Computed values

At the HSEsol level, TiSiC2 (Pmn21) shows a computed band gap of 1.72 eV. According to evGW0@PBEsol, the rubidium potassium calcium arsenide RbKCa₂As₂ (P4mm) (at the lattice parameters of RbKCa₂P₂) has a computed band gap of 2.45 eV. At the r2SCAN level, ScGa2Al2N5 (R3m) (-1% biaxial strain in the (0001) plane) shows a computed band gap of 3.05 eV. At the HSE06 level, W₃Al₅ intermetallic (Pmmm) (at the lattice parameters of Nb₃Al₅) shows a computed band gap of 0.00 eV. At the HSE06 level, pyrite-type silica (external pressure of 3 GPa) shows a computed band gap of 6.79 eV. Measurements on SiO2 (phase not stated) at ambient pressure find a band gap of 9.0 eV (indirect). At the r2SCAN level, Cu2GeTe3 (Imm2) (-1% biaxial strain in the (010) plane) shows a computed band gap of 0.00 eV. According to PBEsol, the sodium aluminum sulfide NaAlS₂ (R3̄m) has a computed band gap of 1.05 eV. At the PBEsol level, GaIn₃N₃Sb (Pm) shows a computed band gap of 0.00 eV. At the HSE06 level, Ca₂VNi₂ intermetallic (C2/m) shows a computed band gap of 0.00 eV. According to PBEsol, Ag₂AuLa₂Pd₄Pt₃ (Pm) has a computed band gap of 0.00 eV. According to HSE06, 10H-silicon carbide (P3m1) (+1% biaxial strain parallel to (101̄0), zero out-of-plane strain) has a computed band gap of 2.79 eV. In experiments on unstrained SiC (6H, P63mc), the band gap is 3.0 eV (indirect). According to HSEsol+SOC, zirconium ditelluride (R3̄m) (+1.2% strain applied along the [112̄0] axis) has a computed band gap of 0.00 eV. According to HSE06, rutile WO2 (P42/mnm) (+0.5% biaxial strain in the (100) plane) has a computed band gap of 0.00 eV. At the LAK level, HfZrO4 (P-421m) shows a computed band gap of 4.38 eV. At the HISS level, Ta₆MoRh intermetallic (Cmmm) shows a computed band gap of 0.00 eV. According to N12-SX, rubidium tetrachlorozincate (I4/mmm) has a computed band gap of 4.67 eV.